Ag10Si4O13 (space group P-1) by DFT-r2SCAN → electron effective mass 0.52 electron masses
C15H13BrN2O (space group #4) by r²SCAN+rVV10 → electron effective mass 7.60 electron masses
CsKIBr (space group R3m) by r²SCAN+rVV10 → electron effective mass 0.38 electron masses
Cu2MgO4 (space group Pbcm) by DFT-r2SCAN → electron effective mass 1.00 electron masses
K2CdBiH (space group P21/m) by r²SCAN+rVV10 → electron effective mass 0.25 electron masses
CsAgUTe3 (space group #63) by r²SCAN+rVV10 → electron effective mass 2.50 electron masses
RbOsH2Br8 (space group P-1) by r²SCAN+rVV10 → electron effective mass 4.30 electron masses
FeIn(AsO4)2 (space group #119) by r²SCAN+U → electron effective mass 15.00 electron masses
KCdBr2F (space group #11) by r²SCAN+rVV10 → electron effective mass 0.41 electron masses
CaPb3S4 (space group #65) by r²SCAN+rVV10 → electron effective mass 0.20 electron masses
Ba2Cd2As2O (space group #194) by r²SCAN+rVV10 → electron effective mass 0.08 electron masses
NaH3Se2O6 (space group #14) by DFT-r2SCAN → electron effective mass 1.80 electron masses